aqueous-phase [Mo(H3SiO4)(H2O)5]2+, octahedral, quartet, ligand bound by 1 O, protonated at O ×3; ligand, in any protonation state: silicate by B3LYP-D4/C-PCM with no outer waters => interatomic distance from Mo to the ligand's O donor atom 2.023 Å, shortest bond distance between molybdenum and an aqua ligand 2.152 Å, maximum Mo–O(water) bond length 2.189 Å